Task: estimate the r2SCAN with HSE06 band edges result for N on Sb's site in IrSb2 (P21/c) (site 4e at 0.16 0.64 0.32) (remark: further charges may be stable).
Answer: zero-phonon transition energy for electron capture by the q = +1 defect 0.55 eV, lattice reorganization energy λ (e⁻ capture, initial q = +1) 0.26 eV, mean phonon energy of the q → q − 1 electron-capture transition with q = +1 41 meV, lower limit of the Huang-Rhys parameter for electron capture at q = +1 6.3 and classical CC-diagram barrier to nonradiative electron trapping by a defect of charge +1 0.08 eV

Task: estimate the DFT-r2SCAN result for a GaVMn2(111) slab (Fm-3m) (outermost layer a half-occupied layer of Mn, subsurface V).
Answer: workfunction 3.91 eV

Q: What does DFT-r2SCAN give for an IrSrBa2O6(11-1) slab (C2/m) (outermost layer O, subsurface 2 Ba, from the bulk band edges)?
A: The EA is 2.99 eV.

Q: What does DFT-HSE06 give for a zinc-blende GaSb(100) slab (outermost layer a half-occupied layer of Ga, subsurface Sb, from the bulk band edges)?
A: The ionization potential (IP) is 4.54 eV.
As measured, GaSb (F-43m) has an ionisation energy of 4.91 eV.

Task: estimate the r2SCAN+rVV10 with HSE06 band edges result for Si on the Al site (Si_Al) in Al2MgS4 (R-3m) (in the growth regime where the defect forms most readily).
Answer: defect formation energy with EF halfway between the VBM and CBM 1.34 eV

Q: What does r2SCAN+rVV10 give for a zinc-blende MgTe(100) slab (outermost layer a half-occupied layer of Mg, subsurface Te)?
A: The surface energy γ is 0.64 J/m2.

Q: What does DFT-r2SCAN give for a GeV4S8(210) slab (F-43m) (outermost layer S (out of VS), subsurface S (out of 3 S), V, 2 S (out of 3 S), V (out of VS) and Ge)?
A: The outward relaxation of surface S atoms relative to the slab center is -0.04 Å.

Task: estimate the r2SCAN+rVV10 result for TaInCl6 (R-3m).
Answer: formation energy relative to the convex hull 33 meV/atom, E_coh 3.86 eV/atom, ρ 3.91 g/cm³ and SOC-corrected formation energy -1.501 eV/atom